## Ni₃Pd₂Co₃ in P3m1
DFT-PBEsol results
lattice parameter a: 2.566 Å
lattice parameter c: 16.36 Å

## HgTeSe₂, two-dimensional (2D) nanosheet
DFT-r2SCAN results
conduction band minimum below the vacuum level: 3.83 eV

## Sr2MgRhO6 in R-3
DFT-HSE06 results
remark: not the ground state
N(E) within ~0.4 eV of EF: 0.023 states/eV per atom
near-EF spin polarization: -98.60 %
largest single-site spin moment (m_max): 1.461 Bohr magnetons

## Cr₂Sr₃O₈ in R-3m, neutral Va(O) (2-fold site), 26-atom supercell
r²SCAN+rVV10 results
remark: doubtful: differences from other cells or methods may come from unequal k-meshes, smearings or other settings
largest single-site spin moment (m_max): 1.828 Bohr magnetons

## InNb₃ in P4/mmm
OFR2 results
remark: doubtful
mean Fermi speed: 3.074 10⁵ m/s

## Al₂Ga₂As₃Sb in Cmm2
DFT-r2SCAN results
lattice parameter a: 8.196 Å
unit-cell edge length b: 8.207 Å
lattice parameter c: 5.792 Å
crystal density: 4.602 g/cm3
mean NN distance: 2.494 Å
average distance from Al to its 4 nearest neighbors: 2.509 Å

## AlAu₂Zr in Fm-3m
r²SCAN+SOC results
remark: doubtful
N(E) within ~0.2 eV of EF: 0.317 states/eV per atom

## Mn₂MgO₈, W(Mn) in a sheet, substituted fraction x = 1/6
DFT-HSE06 results
net spin magnetisation per cell: 1 Bohr magnetons

## BaMg2FeH8 in P-3m1
DFT-HSE06 results
calculated maximum bandgap in the neighbourhood of the Fermi energy: 3.515 eV
calculated E_gap (HOMO-LUMO): 3.515 eV

## In₂AgNi in Imm2, (010) surface plane, film thickness 10.8 Å
mBEEF results
remark: doubtful: it includes the strain energy of another functional's geometry
surface formation energy: 0.88 J/m2

## vanadium pentoxide in Cc, neutral Va(O) (site 5 of 5), 28-atom supercell, V-rich conditions
SCAN+rVV10 results
remark: doubtful: it includes the strain energy of another functional's geometry
formation enthalpy: -1.73 eV

## TaSn2PtSe8 in Pm, sheet, 1 layer
HISS+SOC results
WF: 5.36 eV

## Rb2CuBr3 in Pnma, S substituting for Br (site 1 of 3), 1 in 24
DFT-r2SCAN results
substitutional energy: 1.98 eV

## sillimanite (Al₂SiO₅), C(O) (next to 1 Al and 1 Si), substituted fraction x = 1/20
r²SCAN+rVV10 results
net spin magnetisation per cell: 2 Bohr magnetons
largest single-site spin moment (m_max): 0.827 Bohr magnetons

## NbTeSeI₂ in C2/m, two-dimensional (2D) nanosheet, layer count 1
MACE-MPA-0+D3(BJ) (machine-learned potential) results
heat of formation: -0.57 eV atom⁻¹

## BaV2P2 in I4/mmm
DFT-HSE06 results
N(E) within ~0.4 eV of EF: 0.457 states/eV per atom